DFT results

| Compound | Case | Functional | Remark | Result |
|---|---|---|---|---|
| V_O defect in the interface region of a-La2O3 on a-SiO2 | 0.3 Å into the amorphous SiO2 from interface 1, total charge 0, reaction: the O vacancy + H2 → 2 H on its cations | RPBE | one path at one site in one model; the H2 is bound to the site; the start is hardly a minimum; not checked against measurements | energy of the initial state relative to the neutral site alone and H2 in the gas 0.75 eV |
| an O vacancy near the interface of orthorhombic HfO2(100) on amorphous SiO2 | 5.8 Å into the orthorhombic HfO2 from interface 1, total charge 0, reaction: among the atoms of the O vacancy + H2, a step that breaks Hf-H and forms Hf-H and Hf-H | DFT (r2SCAN) | one path at one site in one model; the start was held apart, and is no minimum; not checked against measurements | energy of the initial state relative to the neutral site alone and H2 in the gas -0.47 eV |
| an O vacancy near the interface of amorphous La2O3 on amorphous HfO2 | 0.5 Å into the amorphous La2O3 from interface 1, total charge 0, reaction: the O vacancy + H2 → 2 H on its cations | HISS | one path at one site in one model; the start was held apart, and is no minimum; the H2 is bound to the site; not checked against measurements | energy of the initial state relative to the neutral site alone and H2 in the gas 0.20 eV |
| regular In-O bond near the interface of Al2O3 on In-terminated InP(001) | 0.5 Å into the amorphous Al2O3 from interface 1, the upper cation-terminated (001) face of InP against Al2O3, total charge 0, reaction: In-O + H2 → In-H + H-O | DFT (r2SCAN) | one path at one site in one model; the bonds that change differ from those named; may include a change elsewhere in the stack; not checked against measurements | energy of the initial state relative to the neutral site alone and H2 in the gas 0.56 eV; energy of the transition state relative to the neutral site alone and H2 in the gas 0.84 eV |
| a regular Si-N bond near the interface of nitrided SiO2 on the polar faces of 4H-SiC | 1.2 Å into the 4H-SiC from interface 2, the C face, (000-1), of 4H-SiC against nitrided SiO2, total charge 0, reaction: Si-N + H2 → Si-H + H-N | HISS | one path at one site in one model; not checked against measurements | energy of the initial state relative to the neutral site alone and H2 in the gas 0.32 eV; energy of the transition state relative to the neutral site alone and H2 in the gas 2.19 eV; energy of the final state relative to the neutral site alone and H2 in the gas 1.24 eV |
| a regular Si-N bond near the interface of nitrided SiO2 on Si(001) | 0.0 Å into the amorphous SiO2 from interface 2, total charge 0, reaction: Si-N + H2 → Si-H + H-N | RPBE | one path at one site in one model; not checked against measurements | energy of the initial state relative to the neutral site alone and H2 in the gas 0.94 eV; energy of the transition state relative to the neutral site alone and H2 in the gas 2.47 eV; energy of the final state relative to the neutral site alone and H2 in the gas 1.46 eV |
| non-defective Si-N bond near the Si3N4-on-Al0.25Ga0.75N interface (polar faces) | 1.1 Å into the amorphous Si3N4 from interface 2, the N face, (000-1), of Al0.25Ga0.75N against Si3N4, total charge 0, reaction: Si-N + H2 → Si-H + H-N | r²SCAN+rVV10 | one path at one site in one model; the bonds that change differ from those named; not checked against measurements | energy of the initial state relative to the neutral site alone and H2 in the gas 0.01 eV; energy of the transition state relative to the neutral site alone and H2 in the gas 2.41 eV; energy of the final state relative to the neutral site alone and H2 in the gas 0.25 eV |